PBE+U run on Y3Fe5GeO14 (space group P3) finished: V/N = 13 Å^3/atom
EAM (force field) run on CoNiAl2 (space group P4/mmm) finished: V/N = 12 Å^3/atom
MACE-MPA-0 (machine-learned potential) run on InNbS4 (space group I-4) finished: V/N = 29 Å^3/atom
DFT-PBE run on LaLuO3 (space group P3m1), +1.6% strain applied along the [0001] axis finished: V/N = 15 Å^3/atom